r²SCAN run on tetragonal Hf₃Cu (#123), titanium incorporated on the hafnium sublattice (TiHf) (13-fold site), 1-in-24 replacement finished: unit-cell edge length a = 3.140 Å, c = 7.829 Å, mean dopant–neighbour distance over the 13 closest atoms = 3.019 Å, per-atom volume change ΔV/V0 = -0.770 %
r²SCAN run on rhombohedral Y₂NiZnO₆ (#148), cadmium incorporated on the zinc sublattice (CdZn), 1-in-4 replacement finished: unit-cell edge length a = 5.453 Å, c = 12.92 Å, mean dopant–neighbour distance over the 6 closest atoms = 2.210 Å, per-atom volume change ΔV/V0 = 3.737 %
r²SCAN run on triclinic Ca₉In₄N (#2) finished: unit-cell edge length a = 5.294 Å, lattice parameter b = 9.255 Å, c = 9.255 Å
r²SCAN run on rhombohedral BaAuZnIn (#160), mercury incorporated on the indium sublattice (HgIn), 1-in-8 replacement finished: unit-cell edge length a = 4.594 Å, c = 18.21 Å, mean dopant–neighbour distance over the 6 closest atoms = 2.934 Å, per-atom volume change ΔV/V0 = -0.363 %
r²SCAN run on Sn4SSe2Te (P4/mmm) finished: unit-cell edge length a = 4.304 Å, c = 12.09 Å, theoretical density = 5.877 g/cm^3, mean distance to the closest neighbouring atom = 2.954 Å, average distance from Sn to its 6 nearest neighbors = 3.037 Å
PBEsol run on trigonal platinum ditelluride (#164), sodium incorporated on the platinum sublattice (NaPt), 1-in-9 replacement finished: unit-cell edge length a = 4.087 Å, c = 5.179 Å, mean dopant–neighbour distance over the 6 closest atoms = 2.945 Å, per-atom volume change ΔV/V0 = 2.651 %
r2SCAN+D3(BJ) run on HfI3 (P-31m) finished: unit-cell edge length a = 7.333 Å, c = 6.430 Å
r²SCAN run on monoclinic SrV₃O₈ (#12) finished: unit-cell edge length a = 8.569 Å, lattice parameter b = 5.547 Å, c = 7.133 Å, theoretical density = 3.611 g/cm^3, mean distance to the closest neighbouring atom = 1.788 Å, lattice angle β of the conventional cell = 92.03 °